Simulation summary

copper neptunium fluoride CuNpF6 (space group P-1, no. 2) by DFT (r2SCAN) → effective mass of electrons 6.90 mₑ
Rb2CrI2Cl2 (space group Cmce, no. 64) by r²SCAN+U+rVV10 → effective mass of electrons 3.10 mₑ
C13H13BrN2O4 (space group P-1, no. 2) by r²SCAN+rVV10 → effective mass of electrons 34.00 mₑ
alpha-potassium tetrabromozincate by r²SCAN+rVV10 → effective mass of electrons 0.40 mₑ
zinc tantalum oxide ZnTaO3 (space group P-1, no. 2) by DFT (r2SCAN) → effective mass of electrons 0.53 mₑ
potassium neptunium oxide K6NpO6 (space group R-3, no. 148) by DFT (r2SCAN) → effective mass of electrons 7.20 mₑ
lanthanum indium sulfide La3In5S12 (space group Ia-3d, no. 230) by r²SCAN+rVV10 → effective mass of electrons 0.30 mₑ
Bi4Te3Se3 (space group R3m, no. 160) by HSE06 with spin–orbit coupling → effective mass of electrons 0.30 mₑ